DFT results

amorphous InGaZnO4 of low density (5.53 g/cm³), In atom (neighbours O at 2.05, 2.05, 2.09, 2.13 and 2.46 Å; nearest metal In at 3.28 Å; 4.41 Å from the defect) at interstitial H (charge 0; as H on metal; nearest metals Zn at 1.8 Å, In at 2.2 Å, In at 3.0 Å, Zn at 3.1 Å and Zn at 3.3 Å) by r2SCAN meta-GGA (remark: a learned potential made the glass; the structure isn't a minimum in HSE06; this form is never the stable one in HSE06) -> s-channel spin population in the atom's projector augmented-wave sphere -0.003 electrons, p spin population ρp inside the atom's PAW sphere -0.001 electrons, d-orbital spin population in the atom's PAW sphere 0.004 electrons